First-principles data

Within PBEsol, for one domain at 0 K, orthorhombic C2HN3 (Cmc21, no. 36) is found to have an abs(d33) of 0.3 pC/N. orthorhombic Fe2NbB4 (Immm, no. 71) was studied in r²SCAN, where its current spin polarization P (majority minus minority) equals 0.0 %, its smallest unscreened plasma frequency for any polarisation direction equals 2.96 eV, its max. eigenvalue of the ωp tensor equals 3.44 eV, its ρλ product equals 17.0 10⁻¹⁶ Ω m², its minimum ρλ over the transport axes equals 14.1 10⁻¹⁶ Ω m² and its ρ × λ (worst-case axis) equals 19.3 10⁻¹⁶ Ω m². rhombohedral CuSr2SbI2 (R3m, no. 160) was studied in HSE, where its calculated band gap Eg equals 1.46 eV. Measurements on WO2 (P21/c) find a cohesive energy of 6.63 eV per atom (atomization enthalpy at 298 K, from measured heats, thermochemical cycle). Measurements on WO2 (monoclinic, P21/c) find a density of 10.8 g/cm³ (298 K). Within r²SCAN, orthorhombic WO2 (Pbcn, no. 60) is found to have a density of 10.97 g cm⁻³, a ΔE vs. competing phases of 51 meV atom⁻¹, a cohesive energy of 6.60 eV atom⁻¹ and a density of states at the Fermi level of 0.17 per eV per atom. Within GGA-PBEsol, tetragonal LiBCl4 (I-4, no. 82) is found to have a magnetic moment of 0.00 Bohr magnetons per atom. Within r²SCAN+rVV10, Ta2O3(C2O4)2 (C2/m) is found to have a static dielectric constant κ of 11.7. Within r²SCAN, monoclinic Cs2Se2O5 (C2/c, no. 15) is found to have a calculated direct gap Eg^dir of 4.39 eV. AgZn2InSe4 (I-42m) was studied in DD-RSH-CAM with spin-orbit coupling, where its offset of the lowest direct gap above the band gap calculated with DD-RSH-CAM equals 0.00 eV. KNa2Ag3P2 (R-3m) was studied in r²SCAN, where its heat of formation equals -0.37 eV atom⁻¹. Mo3Al2Si4 (C2) was studied in r²SCAN, where its heat of formation equals -0.44 eV atom⁻¹. cubic BiIrTi (F-43m, no. 216) was studied in r²SCAN+rVV10, where its electron DOS mass equals 0.57 m_e, its smallest principal value of the conduction-band effective mass tensor equals 0.52 m_e, its heaviest principal electron mass equals 0.52 m_e, its energy separation to the next conduction band at the CBM equals 1.11 eV, its DOS effective mass md* for holes equals 2.76 m_e and its lowest hole effective mass in any crystal direction equals 0.88 m_e. Within r²SCAN, tetragonal Rh2CsS2 (I4/mmm, no. 139) (remark: the magnetic order is undecided) is found to have a magnetic moment of 0.28 Bohr magnetons per atom. Within r²SCAN, rhombohedral Co12GdB6 (R-3m, no. 166) is found to have a heat of formation of -0.24 eV atom⁻¹. Within r²SCAN, hexagonal NaC4N3 (P6322, no. 182) is found to have a high-frequency dielectric constant ε∞ (r2SCAN) of 2.52. triclinic TaIn3F6 (P-1, no. 2) was studied in r²SCAN, where its magnetic moment equals 0.00 Bohr magnetons per atom. Li4Zn2(CN2)2C (I-4m2) was studied in r²SCAN, where its calculated band gap Eg equals 1.91 eV. orthorhombic TaTi2B4 (Pmm2, no. 25) was studied in r²SCAN, where its ΔE vs. competing phases equals 19 meV atom⁻¹. rhombohedral Zn3TeO6 (R3, no. 146) was studied in DD-r²SCANH with spin-orbit coupling, where its excess of the smallest direct bandgap over the fundamental bandgap at the DD-r2SCANH level equals 0.03 eV.